{"formula": "NbAu2Zn", "sg": "P4/mmm", "xc": "DFT-r2SCAN", "ε2 at 3 eV excluding the intraband (Drude) term": 13, "ε2 at 5 eV excluding the intraband (Drude) term": 9.2}
{"formula": "Al8 Ni1 Y2", "sg": "No. 123", "xc": "DFT-r2SCAN", "average Bader volume per Y atom [Å^3]": 15.4, "average Bader volume per Ni atom [Å^3]": 28.3, "average Bader volume per Al atom [Å^3]": 17.2}
{"formula": "Rb2KBi2Cl9", "sg": "P321", "xc": "r²SCAN+rVV10", "minimum Bi–Cl interatomic distance [angstrom]": 2.58, "minimum K–Cl interatomic distance [angstrom]": 3.11, "minimum Rb–Cl interatomic distance [angstrom]": 3.43}
{"formula": "Mg5 Ni1 Pd6", "sg": "No. 71", "xc": "DFT-r2SCAN", "nickel 3d density of states at the Fermi energy per eV per nickel atom": 1.28, "palladium 4d density of states at the Fermi energy per eV per palladium atom": 0.19}